Calculated properties

PET-OMat-S (machine-learned potential) predicts that Ba incorporated on the La sublattice (BaLa) (next to 4 Fe and 10 Sn) in Sn₇Fe₂La₃ (P2/m) (1-in-6 replacement) has a substitution energy of 0.71 eV.
DFT (r2SCAN) gives Ra substituting for Cs in CsNO2 (P3121) (1 in 9) a substitution energy of -0.84 eV.
r2SCAN+D3(BJ)-ATM predicts that Ge incorporated on the As sublattice (GeAs) (site 3 of 3) in Ga₈P₅As₃ (P1) (1-in-6 replacement) (remark: doubtful) has a substitution energy of 1.46 eV.
WC gives Pb incorporated on the Sn sublattice (PbSn) in SnSrO₃ (R3̄c) (1-in-8 replacement) (remark: doubtful: it includes the strain energy of another functional's geometry) a substitution energy of 2.64 eV.
DFT (r2SCAN) predicts that As incorporated on the Si sublattice (AsSi) (8-fold site) in Nb₅Si₄ (P6₃/mcm) (1-in-16 replacement) has a substitution energy of 0.55 eV.
rVV10 predicts that Pd incorporated on the Ta sublattice (PdTa) (site 1 of 3) in 4Ha-TaSe₂ (1-in-16 replacement) (remark: doubtful: the cells may differ in a second way, such as a distortion that only some of them made, so their differences needn't come from the stated change) has a substitution energy of 1.51 eV.
PET-OMat-S (machine-learned potential) gives Bi incorporated on the Te sublattice (BiTe) in MnTe (I4̄m2) (1-in-16 replacement) (remark: doubtful) a substitution energy of 1.48 eV.
r2SCAN+SOC gives Pt incorporated on the Au sublattice (PtAu) in In₃CuAu₂Y₂Ca (Cm) (1-in-6 replacement) (remark: doubtful: it includes the strain energy of another functional's geometry) a substitution energy of -0.55 eV.
hybrid DFT (HSE06) predicts that Mo incorporated on the vanadium sublattice (Mo_{V}) in Sn₂VTa₅ (P4̄m2) (1-in-4 replacement) (remark: doubtful: it includes the strain energy of another functional's geometry) has a substitution energy of -0.28 eV.
rSCAN gives Te incorporated on the S sublattice (TeS) (site 1 of 3) in orpiment (As₂S₃) (1-in-24 replacement) (remark: doubtful: it includes the strain energy of another functional's geometry) a substitution energy of 0.34 eV.
hybrid DFT (HSE06) gives Cd incorporated on the Ga sublattice (CdGa) (9-fold site) in Ga₄Au₆Sr (P6̄m2) (1-in-12 replacement) a substitution energy of 0.33 eV.
DFT (LDA) predicts that V substituting for Pb in rock-salt PbTe (Fm-3m) (1 in 16) (remark: doubtful: it includes the strain energy of another functional's geometry) has a substitution energy of 2.05 eV.
DFT-PBEsol predicts that Li incorporated on the Au sublattice (LiAu) in Zn₅AuSr₂ (P2₁/m) (1-in-4 replacement) has a substitution energy of 1.39 eV.
hybrid DFT (HSE06) gives Mg substituting for Ag in AgZn2GaO4 (I-42m) (1 in 4) (remark: doubtful: it includes the strain energy of another functional's geometry) a substitution energy of -3.69 eV.
rMS-RPBEl gives K substituting for Sr (12-fold site) in Sr3In11 (C2/m) (1 in 6) (remark: doubtful: it includes the strain energy of another functional's geometry) a substitution energy of 1.12 eV.
hybrid DFT (HSE06) predicts that P incorporated on the Te sublattice (PTe) (site 1 of 2) in Sc₆As₂Te₃Se (P1̄) (1-in-9 replacement) has a substitution energy of -0.84 eV.
r2SCAN+SOC gives Y incorporated on the In sublattice (YIn) in GaIn₆N₇ (R3̄) (1-in-12 replacement) (remark: doubtful: it includes the strain energy of another functional's geometry) a substitution energy of -4.20 eV.
DFT-PBEsol predicts that Sc incorporated on the Ti sublattice (ScTi) (site 2 of 2) in MoWTi₂C₃ (P1) (1-in-8 replacement) has a substitution energy of 0.68 eV.
r2SCAN+D4+SOC gives P incorporated on the S sublattice (PS) in In₅Te₂Se₂S (R3m) (1-in-4 replacement) (remark: doubtful: it includes the strain energy of another functional's geometry) a substitution energy of 0.60 eV.
DFT-PBEsol predicts that Ga incorporated on the N sublattice (GaN) in CN (Pnnm) (1-in-24 replacement) has a substitution energy of 5.99 eV.
PET-OMat-S (machine-learned potential) predicts that Ga incorporated on the Al sublattice (GaAl) in Al₂Sc₆CO (Fm3̄m) (1-in-8 replacement) has a substitution energy of -0.35 eV.
hybrid DFT (HSE06) predicts that Pd incorporated on the As sublattice (PdAs) in enargite (Cu₃AsS₄) (1-in-4 replacement) (remark: doubtful: it includes the strain energy of another functional's geometry) has a substitution energy of 1.96 eV.
hybrid DFT (HSE06) gives Ga substituting for Cd (site 5 of 6) in Cd2SSe (Pmm2) (1 in 16) (remark: doubtful: the k-mesh, or the interpolation on it, may be too coarse) a substitution energy of 1.15 eV.
DFT-PBEsol gives Re incorporated on the Sc sublattice (Re_{Sc}) in zircon-type VScO₄ (I4₁/amd) (1-in-6 replacement) (remark: doubtful) a substitution energy of 8.32 eV.
rVV10 predicts that P substituting for S (site 3 of 4) in NbS2 (P-6m2) (1 in 24) has a substitution energy of 1.82 eV.
DFT-PBEsol gives As incorporated on the Al sublattice (AsAl) (next to 9 Al and 3 Mo) in Al₅Mo (R3̄c) (1-in-40 replacement) a substitution energy of 0.91 eV.
hybrid DFT (HSE06) gives Ga incorporated on the B sublattice (GaB) in AlB2-type ScB₂ (1-in-16 replacement) a substitution energy of 2.58 eV.
PET-OMat-S (machine-learned potential) gives Mn incorporated on the Pt sublattice (MnPt) in FeSi-type AlPt (1-in-16 replacement) a substitution energy of 1.85 eV.
DFT (r2SCAN) predicts that Zr incorporated on the Hf sublattice (ZrHf) in HfLaBa₂O₆ (C2/m) (1-in-4 replacement) has a substitution energy of 0.28 eV.
DFT (r2SCAN) predicts that Sn substituting for In in ZrIr2In (I4/mmm) (1 in 8) has a substitution energy of 0.06 eV.
DFT-PBEsol predicts that As substituting for Te (site 3 of 3) in Cd4ZnSe2Te3 (C2) (1 in 9) has a substitution energy of 1.36 eV.
DFT (LDA) predicts that Ti incorporated on the Zr sublattice (TiZr) in InZrSb₂ (Amm2) (1-in-6 replacement) (remark: doubtful: it includes the strain energy of another functional's geometry) has a substitution energy of 0.98 eV.